SrAg3Ni4O12 (Im-3) / r2SCAN+U / imaginary part of the dielectric constant due to interband transitions at 3 eV: 6.2 / imaginary part of the dielectric constant due to interband transitions at 5 eV: 2.9